Simulation summary

Mg2Au3Sb (P-3m1) / r²SCAN+SOC / E_f -0.34 eV/atom
MgNiPdAl (I4/mmm) / HSE / computed VBM–CBM gap 0.00 eV
AlB5P5As (Pm), +2% uniaxial strain along [010] / HSE / computed VBM–CBM gap 0.82 eV
B4NAs2Sb (I-42m), at 0.5 GPa / EV93 / ε∞ (isotropic average) 10.82 / orientationally averaged refractive index in the long-wavelength limit 3.290
Cd2HgS2Te (Imm2), -1.5% biaxial strain in the (010) plane / HSE / unit-cell parameter a 4.269 Å / lattice constant b 13.16 Å / c-axis length 6.000 Å / mass density 6.079 g cm⁻³ / nearest-neighbor distance averaged over all atoms 2.588 Å / d_min(Hg–first shell) 2.576 Å
TaSi2C3 (P3m1), -1% uniaxial strain along [0001] / HSEsol (remark: without LO-TO splitting) / highest phonon wavenumber at q = 0 (without LO–TO splitting) 840 cm-1
CaC4Se4 (I4_1/amd) / r²SCAN+D3(BJ) (remark: doubtful) / directionally averaged hole effective mass (harmonic mean) 1.215 m₀
WPt3 (P6_3/mmc) / r²SCAN / E_f -0.22 eV/atom
In5P2Bi3 (I-4m2) / r²SCAN / lowest zone-center optical phonon frequency (negative if imaginary) 21.21 cm-1
Sc2InGaN4 (Amm2), -3.6% uniaxial strain along [100] / r²SCAN / unit-cell parameter a 3.294 Å / lattice constant b 6.842 Å / c-axis length 9.798 Å / mass density 4.971 g cm⁻³ / nearest-neighbor distance averaged over all atoms 2.032 Å / d_min(N–first shell) 1.990 Å
S (Cmme) / r²SCAN+D3(BJ) / lowest zone-center optical phonon frequency (negative if imaginary) 65.56 cm-1
InAl3N4 (Pm), -2% biaxial strain in the (010) plane / MGGAC / computed VBM–CBM gap 3.21 eV
In6GaAlAs8 (R3m) / GGA-PBEsol / elastic stiffness constant C44 25.45 GPa / Hill-averaged Poisson ratio 0.289 / empirically predicted hardness HV 4.336 GPa / vL (polycrystal) 4.245 km/s / transverse elastic wave velocity in the polycrystal 2.314 km/s / θD from the mean sound velocity 256.8 K
BeCuAs (R-3m), on the lattice of BeCuP / HSE / computed VBM–CBM gap 0.98 eV
hexagonal Pd2Ge / MS-B86bl / density of states within about 0.2 eV of the Fermi energy 0.210 states/eV per atom
RaAuOF (P4/nmm) / DFT-LDA / V/N 17.1 Å^3/atom